Crystal, Space group, System, Functional, Computed E_gap [eV]
Nb4W, I4/m, +1.5% biaxial strain in the (001) plane, LDA+SOC, 0.0